{"compound": "gas-phase dissociative ionization e⁻ + CoCp(CO)(PH3) → CoCp(PH3)⁺ + CO + 2 e⁻", "method": "PBE0-D3(BJ)//ωB97X-D3(BJ)", "remark": "not checked against measurements; the double hybrid and the other functionals disagree", "minimum energy thermochemically required for the reaction at 0 K [eV]": 7.58}
{"compound": "wurtzite GaN", "space_group": "P63mc", "system": "interstitial H next to interstitial N, in its lowest form at each charge", "method": "r²SCAN", "remark": "not checked against measurements", "Ω_rel at q = 0 [Å3]": 13.8, "dE_f/dε for biaxial strain in the (001) plane, tension positive, q = 0 [meV/%]": -297, "minimum ∂E_form/∂ε over orientations, uniaxial tension along [100] with lateral relaxation, charge state 0 [meV/%]": -140, "strain sensitivity of the defect formation energy under [100] uniaxial tensile stress, signed maximum over orientations (q = 0) [meV/%]": -29}
{"compound": "the reaction Ru(CH3)Cp(CO)2* + O* → Ru(CH2)Cp(CO)2* + OH* on Ru(0001)", "method": "harmonic transition-state theory on RPBE//rev-vdW-DF2", "log10(k_f/s⁻¹) at 200 °C, per site at unit coverages": -0.8, "log10(k_f/s⁻¹) at 300 °C, per site at unit coverages": 1.5, "log10(k_f/s⁻¹) at 400 °C, per site at unit coverages": 3.2, "log10 of the reverse rate coefficient in s⁻¹ per surface site at 300 °C, for unit coverages of the reacting species": 1.9}
{"compound": "elementary step SiH3CH3* + * → SiH2CH3* + H* on CoSi2(111) with Si termination", "method": "RPBE//rev-vdW-DF2", "remark": "the reactant is unbound in this method, so this means little", "activation energy (E_a) relative to the adsorbed reactant state [eV]": 0.54}
{"compound": "bixbyite In2O3", "system": "point defect S_O, charge +1, spin 1/2, about C1 symmetry, nucleus: S with 4 In at 2.36 to 2.81 Å and 1 O at 2.38 Å, part of the defect and with the most spin", "method": "PBEsol on HSE06 geometries", "remark": "this charge is never the stable one; the isotropic part lacks core polarization", "isotropic ³³S hyperfine constant [MHz]": 58.4, "³³S anisotropic hf interaction constant b (A_parallel = a_iso + 2b) [MHz]": 40.1}
{"compound": "wurtzite-type AlN(0001) capacitor with Nb-terminated NbN(111) electrodes at zero bias", "system": "t_FE = 8 cation layers, NbN (rock salt) strained to the FE, abrupt interfaces, single domain", "method": "PBEsol with a finer k-mesh on r2SCAN+rVV10 geometries", "remark": "the same calculation in HSE06 missed its lab check; an electrode reconstructed", "electron Schottky barrier height with polarization pointing away from the interface [eV]": 2.36, "Φ_n (P pointing toward the interface) [eV]": 1.87, "E_F − E_V at the interface that the polarisation points away from [eV]": 1.85, "hole Schottky barrier height with polarization pointing toward the interface [eV]": 2.34}
{"compound": "a Ga dangling bond (backed by three N) near the interface of Si3N4 on the polar faces of GaN", "system": "0.6 Å into the GaN from interface 1, the Ga face, (0001), of GaN against Si3N4, total charge 0, reaction: among the atoms of Ga-H + HF, a step that breaks Ga-H, Ga-F, Si-F and N-H and forms Ga-F and H-H", "method": "r2SCAN+rVV10", "remark": "one path at one site in one model; a more direct path may be much lower; not checked against measurements", "transition-state energy relative to the isolated neutral passivated site and gas-phase HF [eV]": 0.53}
{"compound": "clean (110) facet of Mo", "system": "reaction [C4H9O3P]H* + MoCl5 → [C4H9O3P]MoCl4* + HCl at a full inhibitor layer of butylphosphonic acid (bound by BuPO3H2 → PC4H10O3* + ½ H2; 5.9 per nm²), 10 Pa gas pressure, 1.54 nm² cell", "method": "transition-state theory on r2SCAN+rVV10", "remark": "not checked against measurements; each molecule is taken to wait as the bound ion; from a constrained structure, not a true saddle; the adsorbed precursor is ionized, so this holds only at about one per cell; the final products' energy is unknown; with estimated vibrations", "log10 of the net turnover frequency in s⁻¹ at 250 °C, neglecting competing reactions": -35.3, "log10 of the net turnover frequency in s⁻¹ at 400 °C, neglecting competing reactions": -26.3, "log10 of the net turnover frequency in s⁻¹ at 550 °C, neglecting competing reactions": -21.6}
{"compound": "the gas-phase dissociation GeOBr2⁻ → GeBr2⁻ + O", "method": "ωB97M-V//ωB97X-D3(BJ)", "remark": "not checked against measurements", "dissociation energy (T = 0 K) [eV]": 4.30}
{"compound": "H elimination from cyclo[C(CH2)CCHCHCH]* to give cyclo[C(CH)CCHCHCH]* + H* on the Si-terminated (011) face of PtSi (b < a < c)", "method": "RPBE//rev-vdW-DF2", "remark": "not checked against measurements", "reaction energy at infinite separation of the adsorbed species [eV]": -0.44}
{"compound": "gallium-doped Hf0.5Zr0.5O2 in the polar Pca2_1 phase, Ga on 6.25% of cation sites with compensating V_O on 1.56% of O sites", "system": "biaxially strained (-1%) (111) film, one Hf15Zr15Ga2O63 special quasi-random supercell, monodomain state, direction 1 the long axis and direction 3 the polar axis, with P measured from fluorite", "method": "r²SCAN", "remark": "not checked against measurements", "C11 [GPa]": 339, "C22 [GPa]": 397, "C33 [GPa]": 403, "C23 [GPa]": 134, "C13 [GPa]": 106, "C12 [GPa]": 134}
{"compound": "near-interface oxygen vacancy in a-SiO2/a-InGaZnO4", "system": "5.5 Å into the amorphous SiO2 from interface 1, total charge 0, reaction: Si-Si + H2 → Si-H + H-Si", "method": "HISS", "remark": "one path at one site in one model; may include a change elsewhere in the stack; not checked against measurements", "energy of the reaction-path starting point relative to the neutral site and H2 at infinite separation [eV]": -0.01, "saddle-point energy relative to the neutral site and H2 at infinite separation [eV]": 2.42, "energy of the reaction-path end point relative to the neutral site and H2 at infinite separation [eV]": -0.51}
{"compound": "reaction of MoCl4 with N2H4 to form Mo(NH2NH)Cl3 and HCl in the gas phase", "method": "transition-state theory with Eckart tunneling on PW6B95-D3(BJ)//ωB97X-D3(BJ)", "remark": "the same calculation in ωB97M-V missed its lab check on rates; overstated, as the saddle lies below the reactants", "log₁₀ of the rate coefficient in cm³ molecule⁻¹ s⁻¹ at 100 °C in the high-pressure limit": -12.2, "log₁₀ of the rate coefficient in cm³ molecule⁻¹ s⁻¹ at 200 °C in the high-pressure limit": -12.6, "log₁₀ of the rate coefficient in cm³ molecule⁻¹ s⁻¹ at 300 °C in the high-pressure limit": -12.8, "log₁₀ of the rate coefficient in cm³ molecule⁻¹ s⁻¹ at 400 °C in the high-pressure limit": -12.9}
{"compound": "amorphous GaF3", "system": "reaction Ga* + F* + Hhfac(g) → Ga(hfac)* + HF(g) at a top Ga atom (originally bonded to 5 F), 1.39 nm^2 surface supercell", "method": "HSE06-D3(BJ)//r2SCAN+rVV10", "remark": "not checked against measurements; one site of one small amorphous model", "energy change on ligand uptake [eV]": -0.65}
{"compound": "O interstitial in an amorphous In-Ga mixed oxide (In:Ga = 1:5 by moles of metal)", "system": "charge -2, as an oxide ion, with O bonded to Ga at 1.86 Å, Ga at 1.96 Å, Ga at 1.99 Å", "method": "r²SCAN", "remark": "a learned potential made the glass", "wavenumber of the highest harmonic normal mode of the defect in a frozen host [1/cm]": 640, "Bader charge q_Bader of that O [e]": -1.34}
{"compound": "interstitial F in amorphous Ga-Zn oxide (Ga:Zn = 1:5)", "system": "at a site where it rests at charge -1 as a fluoride ion, with F bonded to Zn at 2.02 Å, Zn at 2.04 Å, Zn at 2.37 Å, Fermi level at the conduction band minimum, against ½F2", "method": "DD-PBE0", "remark": "a learned potential made the glass; not checked against measurements; one site in one model; includes a lasting rearrangement of the glass", "formation energy in charge state -1 [eV]": -3.98}
{"compound": "HCl-mediated Sn–O bond scission in aqueous Sn(OH)3-OSn(OH)2CH3 (a molecular model of a tin-oxo photoresist)", "system": "microsolvated by 3 additional H2O, c(preassociated etchant) = 1 mol/L, entering ligand first adds to the metal center", "method": "r2SCAN-D4/SMD//B3LYP-D4", "remark": "this method missed its lab check; the metal has fewer neighbors than in many solids, so may react far more easily than its film; the metal may hold too few waters; ωB97M-V's barriers on metals are below measured ones; forms with a further bridge, which can be much lower, were left out", "Gibbs energy of activation at 25 °C taken as the largest increase from the reactants or any preceding minimum [kJ mol⁻¹]": 30.8, "base-10 logarithm of the per-bond Eyring rate in s⁻¹ at 25 °C and a pre-associated etchant concentration of 1 mol L⁻¹": 7.4}
{"compound": "FeB-type TiSi", "space_group": "Pnma", "method": "LAK", "remark": "not checked against measurements", "a-axis ρ₀λ figure of merit in the constant-mean-free-path approximation [×10⁻¹⁶ Ω m²]": 32.9, "product of bulk resistivity and electron mean free path for current along b, with constant mean free path [×10⁻¹⁶ Ω m²]": 29.8, "resistivity–mean free path product for transport along c, constant-λ approximation [×10⁻¹⁶ Ω m²]": 32.9, "ρλ averaged over directions at constant λ [×10⁻¹⁶ Ω m²]": 31.8}
{"compound": "a-Si3N4 with 4.3 NH2/nm² and 4.3 NH/nm²", "system": "reaction N-H* + Hf(MeCp)2Me(OMe) → N-Hf(MeCp)2(OMe)* + CH4 (Hf(MeCp)2Me(OMe) = methoxo(methyl)bis(methylcyclopentadienyl)hafnium), simulation cell cross-section 1.16 nm²", "method": "ωB97M-V//r2SCAN+rVV10", "remark": "r2SCAN+rVV10 missed its lab check on barriers; its edge-sharing tetrahedra may be unusually reactive; one patch of a glass that a learned potential made; the slab has a lower form", "activation energy from the adsorbed state [eV]": 1.14, "saddle-point energy relative to the isolated reactants [eV]": -0.03}
{"compound": "(101) facet of anatase TiO2, fluorinated with 10.3 F per nm²", "system": "reaction TiCl2* + 2 F* → Ti vacancy + TiF2Cl2(g) at a top Ti atom (originally bonded to 4 O and 2 F), 1.16 nm^2 surface supercell", "method": "HSE06-D3(BJ)//r2SCAN+rVV10", "remark": "not checked against measurements; a state may be metastable", "ΔE_des of the etch product [eV]": 3.68}
{"compound": "Ti(OMe)4 adsorbed on amorphous Al2O3 with 7.2 OH per nm²", "system": "coverage 0.90 per nm², intact", "method": "r2SCAN+rVV10", "remark": "not checked against measurements; one small patch, and a learned potential made the glass; counts from the monomer, though the vapour can be largely dimers; the surface is metastable, as it has a lower form", "adsorption energy (negative if bound) [eV]": -1.99}
{"compound": "the reaction CH2N* → CH2* + N* on Co(0001)", "method": "RPBE//rev-vdW-DF2", "activation energy (E_a) relative to the adsorbed reactant state [eV]": 1.49}
{"compound": "Mo(CO)6(ads) on clean Pt(111)", "system": "coverage 0.94 × 10¹⁴ cm⁻², molecular state", "method": "rev-vdW-DF2", "remark": "at best metastable, as a reacted form is lower in r2SCAN+rVV10", "minimum C-Pt distance between adsorbate C and surface Pt [Å]": 1.96}
{"compound": "an interstitial O2 molecule in amorphous In-Ga oxide (In:Ga = 1:1)", "system": "at a site beside a void where it rests at charge 0 as a triplet O2 molecule, with O bonded to no metal, and O bonded to no metal", "method": "DD-PBE0", "remark": "a learned potential made the glass; not checked against measurements, and a related check on crystals missed; one site in one model", "(−2/0) charge transition level below the CBM [eV]": 1.14, "(−1/0) charge transition level below the CBM [eV]": 1.06, "(−2/−1) charge transition level below the CBM [eV]": 1.23}